r²SCAN+rVV10 run on K2In2Te3(110) surface in C2/m finished: surface formation energy = 0.41 J/m2
r²SCAN+rVV10 run on Pb2Te3(11-3) surface in C2/c finished: surface formation energy = 0.40 J/m2
r²SCAN+rVV10 run on tripotassium hexafluoroaluminate(100) surface in Fm-3m (remark: perhaps lowered by a distortion) finished: surface formation energy = 0.53 J/m2
DFT (PBEsol) run on D019 Ti3Ga(30-31) surface finished: surface formation energy = 2.14 J/m2
r²SCAN+rVV10 run on Cd2SiS4(112) surface in I-4 finished: surface formation energy = 0.67 J/m2
DFT (r2SCAN) run on Ba2SiSe4 in P21/m, (001) surface finished: surface formation energy = 0.36 J/m2
DFT (r2SCAN) run on TaNb12Al3 in Pmmm, (103) surface finished: surface formation energy = 2.43 J/m2
r²SCAN+rVV10 run on LiSn4Se5 in I4/m, (310) surface finished: surface formation energy = 0.36 J/m2
DFT (r2SCAN) run on Cd4ZnTe5(11-20) surface in R3m finished: surface formation energy = 0.26 J/m2
DFT (r2SCAN) run on Hf3GaC2(0001) surface in P63/mmc finished: surface formation energy = 2.14 J/m2
DFT (r2SCAN) run on Mg2AlAsN4 in Pmn21, (010) surface finished: surface formation energy = 1.47 J/m2
r²SCAN+rVV10 run on TlAgHgSe3(10-1) surface in Cm finished: surface formation energy = 0.39 J/m2
r²SCAN+rVV10 run on KSnAs(10-10) surface in P63mc finished: surface formation energy = 0.56 J/m2
DFT (r2SCAN) run on MnCo5Ga4 in R-3m, (10-11) surface finished: surface formation energy = 2.06 J/m2
r²SCAN+rVV10 run on AgCuCdSiTe4(001) surface in I-4 finished: surface formation energy = 0.53 J/m2
r²SCAN+rVV10 run on arsenic monosulfide(010) surface in C2/c finished: surface formation energy = 0.19 J/m2
DFT (r2SCAN) run on 14H-SiC in P3m1, (11-22) surface (remark: may be polar) finished: surface formation energy = 3.27 J/m2 [experiment: SiC (hexagonal, P63mc): mean surface energy = 3 J/m²]
DFT (r2SCAN) run on Ca5Ge2N6 in C2/c, (111) surface finished: surface formation energy = 1.09 J/m2
DFT (r2SCAN) run on Sr3La4O9 in Cc, (201) surface finished: surface formation energy = 0.93 J/m2
DFT (r2SCAN) run on Sc2Cu3Al5(001) surface in Cmc21 finished: surface formation energy = 1.61 J/m2
DFT (r2SCAN) run on PbTe2(213) surface in I4/mcm finished: surface formation energy = 0.22 J/m2
DFT (r2SCAN) run on Na2HfSi2O7(001) surface in P-1 finished: surface formation energy = 1.03 J/m2
r²SCAN+U+rVV10 run on CsBiMnCl6 in P312, (10-10) surface finished: surface formation energy = 0.27 J/m2
DFT (r2SCAN) run on scandium metaphosphate(20-1) surface in Cc (remark: may be polar) finished: surface formation energy = 1.29 J/m2